According to ωB97M-V//ωB97X-D3(BJ), the gas-phase dissociative electron attachment e⁻ + Si(NMe2)2(OiPr) → Si(NMe2)(OiPr) + NMe2⁻ (remark: not checked against measurements) has a thermochemical threshold energy at 0 K of 1.27 eV.

At the transition-state theory on r2SCAN+rVV10 level, bis(2,4-dimethylpentadienyl)ruthenium adsorbed on a full inhibitor layer of (dimethylamino)trimethylsilane (bound by SiMe3(NMe2) → SiC5H14N* + ½ H2; 1.9 per nm²), less one molecule per cell, on pristine Ru(0001) (1.57 nm² cell, gas at 10 Pa) (remark: not checked against measurements; the inhibitors move aside, over an unknown barrier; with estimated vibrations) shows a log10 of the equilibrium fractional coverage by the intact molecule, ignoring reactions (250 °C) of 0.0.

According to PBEsol on r2SCAN+rVV10 geometries, a free-standing (010) slab of nonpolar orthorhombic (Pbcn) HfO₂ with 4 cation layers (indexed on a 4.9 × 5.7 × 5.2 Å cell, bare) (remark: not checked against measurements) has a surface energy (mean of both faces) of 1.42 J/m2, an energy relative to the bulk monoclinic (P21/c) phase of 697.0 meV per cation, an energy of the crystal that it was cut from relative to the bulk monoclinic (P21/c) phase of 133.1 meV per cation and a magnitude of the difference between its faces' vacuum levels of 0.00 eV.

At the r2SCAN on HSE06 geometries level, Al_Sn in rutile SnO₂ (space group P4₂/mnm, #136) (charge +1, spin 1, about C1 symmetry, nucleus: Sn with 6 O at 2.02 to 2.24 Å, 2.24 Å from the atom with the most spin) shows a net spin on the atom (in its Voronoi cell) of -0.007 electrons.

According to r2SCAN+rVV10, a surface O atom (bonded to 2 Ti and 4 Sr; 2.0 Å below the surface's top heavy atom; one of 16 alike) of bare tetragonal SrTiO3(001), SrO-ended (remark: the real surface's full reconstruction is left out) has a bond length O-Ti of 1.95 Å, a shortest bond length O-Sr of 2.56 Å and a longest bond length O-Sr of 2.82 Å.

According to harmonic transition-state theory on RPBE//rev-vdW-DF2, the surface step RuH₂(PF₃)₃(ads) → RuH(PF₃)₃(ads) + H(ads) on CsCl-structured RuSi(110) with mixed Ru/Si termination has a log10 of the forward rate constant in s⁻¹ (200 °C) of 8.3, a log10 of the forward rate constant in s⁻¹ (300 °C) of 9.2, a log10 of the forward rate constant in s⁻¹ (400 °C) of 9.8 and a log10 of the backward rate constant in s⁻¹ (300 °C, per site at unit coverages) of 8.1.

At the rev-vdW-DF2 level, S in place of one Pt atom 2.3 Å below the Pt(111) surface (S relaxes off the site) shows a height of S above the clean surface's top atoms of -1.51 Å, a displacement of S from the lattice site of 0.96 Å, a distance from S to the nearest Pt of 2.23 Å, a Bader charge of S of 0.10 e and a largest displacement of a host atom of 0.39 Å.

At the RPBE//rev-vdW-DF2 level, the reaction NO* → N* + O* on Mo/Si-terminated tetragonal MoSi2(110) (remark: not checked against measurements) shows a reaction energy (each species adsorbed separately) of -2.47 eV.